First-principles data

In<sub>4</sub>MgMnSe<sub>8</sub> (R3m) by PET-OMat-S (machine-learned potential) (remark: not the ground state) => bulk elastic modulus 50 GPa
Fe<sub>3</sub>Ir<sub>4</sub>Si (I4/mmm) by DFT-PBEsol (remark: not the ground state) => bulk elastic modulus 246 GPa